DFT results

| compound | symmetry | functional | remark | result |
|---|---|---|---|---|
| cubic TiN (100)/tetragonal W₂B (211) junction | - | r2SCAN+rVV10 | - | work of separation 2.58 J/m²; shortest distance across 2.16 Å; contact potential -2.15 eV |
| Ag₃O | P-31m, no. 162 | r²SCAN | - | work of adhesion to Al(001) by r2SCAN 3.08 J/m²; energy of the interface with Al(001) by r2SCAN -1.13 J/m²; wetting ratio with Al(001) by r2SCAN 1.43 |
| SiO₂ (001) (I-42d) covered by M'-GdTaO₄ (11-1) | - | r2SCAN+rVV10 with HSE06 band edges | 4f levels left out | valence offset (film less substrate) 0.668 eV; conduction offset (film less substrate) -1.56 eV |
| cubic PtSn₂ (111)/hexagonal Ru (0001) junction | - | r2SCAN+rVV10 | - | work of separation 2.70 J/m²; shortest distance across 2.70 Å; contact potential -0.853 eV |
| amorphous Al₀.₉Ba₀.₁O₁.₄₅ gate dielectric on GaN | - | r2SCAN with hybrid band edges | a learned potential made the glass | hole barrier 1.23 eV |
| Cu (111) bonded to baddeleyite-structured HfO₂ (001) | - | r2SCAN+rVV10 | this method failed a lab check: a work of adhesion's change between two substrates | work of separation 1.06 J/m²; work of adhesion (at most twice the metal's surface energy) 1.06 J/m²; contact angle 115 degrees |
| TaN (11-20) (P-6m2)/cubic BaTe (100) junction | - | r2SCAN+rVV10 | - | shortest distance across 2.71 Å; interface dipole 1.56 eV |
| hexagonal Co (0001)/hexagonal Ti (0001) junction | - | r2SCAN+rVV10 | - | shortest distance across 2.34 Å |
| cubic YNiBi (110)/monoclinic SrNb₂O₆ (010) junction | - | r2SCAN+rVV10 | - | work of separation 1.07 J/m²; shortest distance across 1.94 Å; interface dipole 0.259 eV |
| In₀.₁₈₇₅Al₀.₂₅Ga₀.₅₆₂₅P/AlₓGa₁₋ₓP (x = 0.125) heterojunction on a (001) Al₀.₅₆₂₅Ga₀.₄₃₇₅P substrate | - | HSE06 with spin–orbit coupling | - | electron barrier from the first layer into the second 0.114 eV; hole barrier from the first layer into the second 0.000564 eV; calculated first layer's gap 2.09 eV; calculated second layer's gap 2.21 eV |
| Fm-3m Ag(111) on I-42d AgGaTe2(101) | - | r2SCAN+rVV10 with HSE06 band edges | this method failed a lab check: a barrier's change between two metals on one substrate | electron barrier 0.499 eV; hole barrier 0.560 eV |
| fcc Ni (111)/hexagonal Ru (0001) junction | - | r2SCAN+rVV10 | - | work of separation 4.78 J/m²; shortest distance across 2.38 Å; contact potential 0.0460 eV |